DFT results

rhombohedral HfZr$_{2}$Nb$_{2}$N$_{5}$ (space group R3m, No. 160) (at a pressure of 8 GPa) was studied in DFT-PBE, where its DOS near E$_{F}$ (about ±0.2 eV) equals 0.350 states/eV per atom.